Calculated properties

β-SiC, C<sub>Si</sub>–C<sub>Si</sub> complex, 3C polytype, charge +1, spin 1/2, about Cs symmetry, nucleus: C with 1 C at 1.57 Å and 2 Si at 1.90 Å, with the most spin by r2SCAN on HSE06 geometries (remark: in a test radical the isotropic part was over 25% off the all-electron value) => isotropic ¹³C hyperfine coupling a 157 MHz, axial ¹³C hyperfine coupling b (A∥ = a + 2b) 63.4 MHz
cubic C in Fd-3m, B<sub>C</sub>–C<sub>i</sub> complex, charge 0, spin 1/2, about Cs symmetry, nucleus: C with 3 C at 1.53 to 1.55 Å and 1 B at 1.57 Å, 2.29 Å from the atom with the most spin, mean of 2 alike by DD-PBE0 on HSE06 geometries => isotropic ¹³C hyperfine coupling a 33.0 MHz, axial ¹³C hyperfine coupling b (A∥ = a + 2b) 3.84 MHz, net spin on the atom (in its Voronoi cell) 0.033 electrons